DFT results

Al(CH$_{3}$)$_{3}$ adspecies on the Al termination of Ni$_{2}$Al$_{3}$(10-11); rev-vdW-DF2 (remark: some starts fell apart, so it may be short-lived); zero-point energy change on adsorption 0.02 eV; net Bader charge on the adsorbate -0.57 e; work function change on adsorption (one adsorbate per 1.21 nm²) 0.01 eV; highest harmonic wavenumber of the adsorbate 3008 cm-1